Computed values

compound	symmetry	system	functional	net moment [μB/atom]
Fe5Sn	C2/m	-	HSE12s	2.44
FePd2Cu	I4/mmm	(100) surface, 9.7 Å film	LDA (VWN)	0.96
MnAuAg	I4mm	(100) surface, 8.3 Å film	hybrid DFT (HSE06)	1.54
Sc₂HfCu	-	slab cut parallel to the (110) plane, ca. 9 Å thick, in the ordered crystal's own setting, outermost Cu sites occupied by Mn	DFT (PBEsol)	0.39